Formula  Symmetry  System  Method  Remark  Static dielectric constant ε$_{0}$  experimental value
Ca2NBr  R-3m  -  GGA-PBEsol  -  13.6  -
anatase hafnium(IV) oxide  -  +2.4% shear strain between [110] and [001]  GGA-PBEsol  -  12.8  HfO2 (phase not stated): static permittivity 25 (gate dielectric)
Sn$_{3}$HfO$_{8}$  Cmmm  -1.5% biaxial strain in the (001) plane, other dimensions held  GGA-PBE  -  14.6  -
Zr$_{2}$N$_{2}$O  I4/mmm  -  GGA-PBEsol  -  14.9  -
ZnMgTe$_{2}$  P-4m2  +3% biaxial strain in the (001) plane  GGA-PBEsol  doubtful  10.0  -
Cd$_{2}$BeS$_{2}$Se  P3m1  -  GGA-PBE  -  10.0  -
GaAlN2  P3m1  +2% biaxial strain in the (0001) plane, other dimensions held  GGA-PBEsol  -  10.0  -
zinc monoselenide (ZnSe)  P6$_{2}$22  -  GGA-PBEsol  doubtful  16.8  ZnSe (F-43m): static permittivity 9.1 (unclamped)
low quartz (silicon(IV) oxide)  -  at 6 GPa  r²SCAN  -  4.7  SiO2 (quartz, P3121) at ambient pressure: static permittivity 4.6 (298 K, at 1 MHz)
MgO  Fm-3m  -2.4% uniaxial strain along [111]  DFT-LDA  -  9.0  unstrained MgO (cubic, Fm-3m): static permittivity 9.65 (298 K)
calcium diiodide (CaI$_{2}$)  Pnnm  +1.6% uniaxial strain along [010]  GGA-PBEsol  -  7.8  -
magnesium difluoride (MgF$_{2}$)  Imma  started as Imma  GGA-PBE  -  3.5  MgF2 (P42/mnm): static permittivity 5.1